HSE06 hybrid DFT run on MgSeTeZn (#156), anion: Se finished: energy of hydrolysis to H2Se = -0.21 eV per H₂O